Simulation summary

Compound & Space group & System & Theory & Result \\
\hline
VF$_{2}$Cl & P4/mmm & (110)-plane biaxial strain: +0.5% & PET-OMat-S (machine-learned potential) & elastic strain energy 0.309 meV/atom; average of the two in-plane principal stresses (tension taken as positive) 0.553 GPa \\
Mg$_{3}$Na$_{2}$P$_{2}$S & P4/mmm & (001)-plane biaxial strain: -0.8% & GGA-PBEsol & lattice parameter a 3.816 angstrom; c 10.17 angstrom; mass density 2.387 g/cm^3; average nearest-neighbor distance 2.603 angstrom; shortest Na nearest-neighbour distance 2.698 angstrom; longest center-to-vertex distance in the Na coordination polyhedron 3.281 angstrom \\
Cd3SSeTe & Cm & - & GGA-PBE & ΔE$_{f}$ -0.54 eV atom⁻¹ \\
Ge$_{2}$SSe & - & sheet & DFT-LDA & lowest zone-center optical phonon frequency (negative if imaginary) 79.32 cm⁻¹ \\
AgCu$_{3}$As$_{4}$S$_{4}$ & Pm & - & GGA-PBEsol & shortest Cu nearest-neighbour distance 2.254 angstrom; longest center-to-vertex distance in the Cu coordination polyhedron 2.396 angstrom \\
Ge$_{3}$Si$_{5}$ & Cm & (100)-plane biaxial strain: +3% & GGA-PBEsol & elastic strain energy 20.33 meV/atom; average of the two in-plane principal stresses (tension taken as positive) 4.716 GPa \\
Cr$_{2}$AlAs & P2$_{1}$ & (100)-plane biaxial strain: -1.5% & GGA-PBEsol & average DOS within approximately ±0.2 eV of the Fermi level 0.970 states/eV per atom; spin polarization near the Fermi level 14.95 %; largest atomic spin magnetic moment 0.894 Bohr magnetons; elastic strain energy 6.062 meV/atom; average of the two in-plane principal stresses (tension taken as positive) -4.712 GPa \\
BiVO$_{4}$ & P4/nbm & +2.4% [100] uniaxial strain, lateral dimensions fixed & B3LYP & computed direct gap E$_{g}$,dir 2.754 eV \\